First-principles data

[PET-MAD-S 1.6+D3(BJ) (machine-learned potential)] HfZrS4 (space group P2/m): volume = 22.6 Å³ per atom
[GGA-PBEsol] Ge2BiSbS5 (space group Cm) (remark: doubtful: the cell and its end members may not have kept one structure): energy of mixing from Ge2Bi2S5 and Ge2Sb2S5 in the Cm structure = 1.199 meV/atom
[EAM (force field)] Fe2CoPd (space group Cmcm, orthorhombic), (001) facet, 6.1-Å-thick slab: surface energy = 1.65 J/m²
[r2SCAN meta-GGA] face-centered cubic Li: density of states within about 0.4 eV of the Fermi level = 0.439 states/eV per atom
[r2SCAN+D3(BJ)] HfPtS2Se2 (space group Pm, monoclinic), two-dimensional crystal, 2 monolayers (remark: doubtful): electron affinity = 5.54 eV
[PET-MAD-S 1.6 (machine-learned potential)] LaSeBr (space group Pnma, orthorhombic): lowest optical phonon at the zone centre (negative if imaginary) = 28.89 cm⁻¹
[GLLB-SC] ordered Ge0.125Si0.875 (space group Cmm2, orthorhombic): calculated band gap = 0.53 eV
[r2SCAN meta-GGA] Ga3BP4 (space group P-43m): hole mass (harmonic mean over directions) = 0.308 m_e